First-principles data

rev-vdW-DF2 predicts that a PhEt overlayer on Mo(111) (1.2 nm² cell, PhEt: ethylbenzene) (remark: not checked against measurements) has an adsorption energy per adsorbate averaged over the adlayer, 0.8 per square nanometre, negative if bound of -2.04 eV, an adsorption energy per adsorbate averaged over the adlayer, 1.7 per square nanometre, negative if bound of -1.91 eV, an adsorption energy per adsorbate averaged over the adlayer, 2.5 per square nanometre, negative if bound of -1.80 eV and an adsorption energy per adsorbate averaged over the adlayer, 3.3 per square nanometre, negative if bound of -1.27 eV.
RPBE//rev-vdW-DF2 gives NH3-covered Ru(10-15) (simulation cell of 1.35 nm² in the surface plane) (remark: at best metastable in rev-vdW-DF2; the program warned about an electronic state) an adsorption energy per adsorbate averaged over the adlayer, 8.9 per square nanometre, negative if bound of -0.04 eV.